First-principles data

## Ti2CoRu2IrAl2 (space group No. 160)
r²SCAN results
shear modulus: 141 GPa
Young's modulus: 352 GPa

## Li2VO2Cl (space group C2/m)
r2SCAN+U results
shear modulus: 49 GPa
Young's modulus: 124 GPa

## ordered Mg0.375Cd0.625Sb (space group No. 1)
r2SCAN+rVV10 results
shear modulus: 21 GPa
Young's modulus: 55 GPa

## ordered Mg0.25Cd0.75Sb2 (space group No. 21)
r2SCAN+rVV10 results
shear modulus: 15 GPa
Young's modulus: 40 GPa

## V2Mo2Fe2Si5 (space group Ibam)
r²SCAN results
shear modulus: 119 GPa
Young's modulus: 299 GPa

## AlTiN2 (space group No. 129)
r2SCAN+rVV10 results
shear modulus: 226 GPa
Young's modulus: 536 GPa
experimental value: Ti0.5Al0.5N (alloy): Young's modulus 450 GPa (film, sputtered coating, approximate value, residual stress -1.5 GPa)

## Cu3GaTe2I2 (space group No. 115)
r²SCAN results
shear modulus: 21 GPa
Young's modulus: 55 GPa

## Sr4Ti4O11 (space group No. 123)
r²SCAN results
shear modulus: 106 GPa
Young's modulus: 264 GPa

## Ag3Cd3Ga11Te20 (space group No. 1)
r2SCAN+rVV10 results
shear modulus: 16 GPa
Young's modulus: 42 GPa

## LiErHg2 (space group No. 225)
r²SCAN results
shear modulus: 13 GPa
Young's modulus: 36 GPa

## MgBeGeB5 (space group Cmce)
r²SCAN results
shear modulus: 111 GPa
Young's modulus: 263 GPa

## SrCa3Al3Si5 (space group No. 156)
r²SCAN results
shear modulus: 37 GPa
Young's modulus: 91 GPa

## marcasite-type RuSb2
r2SCAN+rVV10 results
shear modulus: 90 GPa
Young's modulus: 220 GPa

## Mn3ScO6 (space group No. 206)
r²SCAN results
shear modulus: 79 GPa
Young's modulus: 206 GPa

## Sc3B5C (space group No. 189)
r²SCAN results
shear modulus: 216 GPa
Young's modulus: 482 GPa

## Y6Al2O (space group No. 225)
GGA-PBEsol results
shear modulus: 42 GPa
Young's modulus: 105 GPa

## BaCo2Al9 (space group P6/mmm)
r²SCAN results
shear modulus: 70 GPa
Young's modulus: 167 GPa

## TiWO5 (space group No. 12)
r²SCAN results
shear modulus: 59 GPa
Young's modulus: 157 GPa

## CoNiSi4 (space group No. 123)
r²SCAN results
shear modulus: 89 GPa
Young's modulus: 230 GPa

## TiV2O7 (space group No. 14)
r2SCAN+U results
shear modulus: 32 GPa
Young's modulus: 76 GPa

## Ba2Nb2O5 (space group No. 123)
r²SCAN results
shear modulus: 79 GPa
Young's modulus: 198 GPa

## Sr3AgHBrF3 (space group Imm2)
r²SCAN results
shear modulus: 15 GPa
Young's modulus: 38 GPa

## AgAl3As2Te2 (space group No. 115)
r2SCAN+rVV10 results
shear modulus: 25 GPa
Young's modulus: 66 GPa

## TlBiNiMnO6 (space group No. 7)
r2SCAN+U results
shear modulus: 75 GPa
Young's modulus: 196 GPa